DFT results

PET-OMat-S (machine-learned potential) predicts that TiNbGaC [P-6m2] has a C44 of 114.0 GPa, a Voigt-Reuss-Hill Poisson ratio ν_VRH of 0.230, a polycrystalline longitudinal sound velocity of 6.622 km/s, a v_t (polycrystal) of 3.922 km/s and an elastic Debye temperature θ_D of 533.4 K.
MACE-MPA-0+D3(BJ) (machine-learned potential) gives CsPdO6Cl [P312] a C44 of 6.06 GPa, a Voigt-Reuss-Hill Poisson ratio ν_VRH of 0.370, a polycrystalline longitudinal sound velocity of 3.965 km/s, a v_t (polycrystal) of 1.803 km/s and an elastic Debye temperature θ_D of 239.9 K.
PET-OMat-S (machine-learned potential) predicts that La5YAu4Ga2 [#107] has a C44 of 21.31 GPa, a Voigt-Reuss-Hill Poisson ratio ν_VRH of 0.329, a polycrystalline longitudinal sound velocity of 3.223 km/s, a v_t (polycrystal) of 1.627 km/s and an elastic Debye temperature θ_D of 182.4 K.
PBEsol predicts that InAlPBi [#115] has a C44 of 28.05 GPa, a Voigt-Reuss-Hill Poisson ratio ν_VRH of 0.313, a polycrystalline longitudinal sound velocity of 3.848 km/s, a v_t (polycrystal) of 2.006 km/s and an elastic Debye temperature θ_D of 219.5 K.
PET-OMat-S (machine-learned potential) gives RbGaGeBr6 [#149] a C44 of 4.65 GPa, a Voigt-Reuss-Hill Poisson ratio ν_VRH of 0.345, a polycrystalline longitudinal sound velocity of 2.364 km/s, a v_t (polycrystal) of 1.150 km/s and an elastic Debye temperature θ_D of 115.3 K.
SevenNet-0 (machine-learned potential) predicts that AgNi2In [P63/mmc] has a C44 of 15.63 GPa, a Voigt-Reuss-Hill Poisson ratio ν_VRH of 0.418, a polycrystalline longitudinal sound velocity of 3.873 km/s, a v_t (polycrystal) of 1.456 km/s and an elastic Debye temperature θ_D of 197.7 K.
PET-MAD-S 1.6 (machine-learned potential) predicts that ordered PbSe0.8Te0.2 [#166] has a C44 of 36.17 GPa, a Voigt-Reuss-Hill Poisson ratio ν_VRH of 0.292, a polycrystalline longitudinal sound velocity of 3.049 km/s, a v_t (polycrystal) of 1.653 km/s and an elastic Debye temperature θ_D of 175.4 K.
PET-OMat-S (machine-learned potential) predicts that CaScS2 [#166] has a C44 of 61.90 GPa, a Voigt-Reuss-Hill Poisson ratio ν_VRH of 0.241, a polycrystalline longitudinal sound velocity of 6.696 km/s, a v_t (polycrystal) of 3.911 km/s and an elastic Debye temperature θ_D of 474.8 K.